Computed values

Nb₂HTe₄ in R3m was studied in PBE with spin-orbit coupling, where its mean PBE spin splitting at E_F equals 108 meV. Within PBE with spin-orbit coupling, Zr₂Te₅S in Pm is found to have a mean PBE spin splitting at E_F of 70 meV. Rh₆Bi₂As₃ in P-6m2 was studied in PBE with spin-orbit coupling, where its mean PBE spin splitting at E_F equals 71 meV.